Q: What does r2SCAN+rVV10 give for TlTaS3 [Pnma]?
A: The mass density is 6.96 g/cm3, the energy relative to the most stable decomposition products is -36 meV/atom and the cohesive energy E_c is 4.94 eV per atom.

Q: What does r2SCAN give for CuAl3O6 [Pc]?
A: The mass density is 4.57 g/cm3, the energy relative to the most stable decomposition products is 34 meV/atom and the cohesive energy E_c is 5.78 eV per atom.

Task: estimate the r2SCAN result for Os2Fe2Li2O9 [P-3c1, trigonal].
Answer: mass density 7.12 g/cm3 and cohesive energy E_c 5.06 eV per atom

Task: estimate the r2SCAN result for Fe2Ga2Ge3 [Pnma].
Answer: mass density 7.14 g/cm3, energy relative to the most stable decomposition products 91 meV/atom, cohesive energy E_c 3.78 eV per atom and DOS at the Fermi level 0.28 per eV per atom

When VCeO4 (I41/amd) is measured, the density is 4730 kg/m³, or 4.73 g/cm³ (295 K).
Task: estimate the r2SCAN result for VCeO4 [C2/m, monoclinic].
Answer: mass density 5.24 g/cm3, energy relative to the most stable decomposition products 167 meV/atom and cohesive energy E_c 6.42 eV per atom

Q: What does r2SCAN give for TaMgO [C2/m, monoclinic]?
A: The mass density is 9.91 g/cm3, the energy relative to the most stable decomposition products is 60 meV/atom, the cohesive energy E_c is 6.09 eV per atom and the DOS at the Fermi level is 0.36 per eV per atom.

Task: estimate the r2SCAN result for Si2B2O7 [C2/m, monoclinic].
Answer: mass density 3.71 g/cm3, energy relative to the most stable decomposition products 304 meV/atom and cohesive energy E_c 6.28 eV per atom

Q: What does r2SCAN give for La10CoPdBi10 [P-4]?
A: The mass density is 7.98 g/cm3, the energy relative to the most stable decomposition products is 69 meV/atom, the cohesive energy E_c is 4.38 eV per atom and the DOS at the Fermi level is 0.20 per eV per atom.

Q: What does r2SCAN+rVV10 give for Bi2Ag4Mg [P-1, triclinic]?
A: The mass density is 9.45 g/cm3, the energy relative to the most stable decomposition products is 34 meV/atom, the cohesive energy E_c is 2.84 eV per atom and the DOS at the Fermi level is 0.29 per eV per atom.

Task: estimate the r2SCAN+rVV10 result for Au2Ni2Se5 [P2/m, monoclinic].
Answer: mass density 7.72 g/cm3, energy relative to the most stable decomposition products 71 meV/atom, cohesive energy E_c 3.62 eV per atom and DOS at the Fermi level 0.36 per eV per atom

Task: estimate the r2SCAN result for TiBa3N3 [P63/m, hexagonal].
Answer: mass density 4.20 g/cm3, energy relative to the most stable decomposition products 156 meV/atom, cohesive energy E_c 4.58 eV per atom and DOS at the Fermi level 0.16 per eV per atom

Q: What does r2SCAN+U give for TiMnO4 [I41md, tetragonal]?
A: The mass density is 4.68 g/cm3.

Q: What does r2SCAN+rVV10 give for Sn2Pt [Pa-3, cubic] (NSP calculation)?
A: The mass density is 10.35 g/cm3, the cohesive energy E_c is 4.71 eV per atom and the DOS at the Fermi level is 0.438 per eV per atom.

Task: estimate the r2SCAN+rVV10 result for VMn2S4 [P21/m, monoclinic].
Answer: mass density 3.97 g/cm3, energy relative to the most stable decomposition products 17 meV/atom, cohesive energy E_c 4.53 eV per atom and DOS at the Fermi level 0.17 per eV per atom

Q: What does r2SCAN give for Co2YLaC2 [P42/mcm, tetragonal]?
A: The mass density is 6.23 g/cm3, the energy relative to the most stable decomposition products is 36 meV/atom, the cohesive energy E_c is 5.72 eV per atom and the DOS at the Fermi level is 0.34 per eV per atom.

Q: What does r2SCAN+rVV10 give for MoNi2ZnP3 [P3]?
A: The mass density is 6.58 g/cm3, the energy relative to the most stable decomposition products is 86 meV/atom, the cohesive energy E_c is 4.46 eV per atom and the DOS at the Fermi level is 0.30 per eV per atom.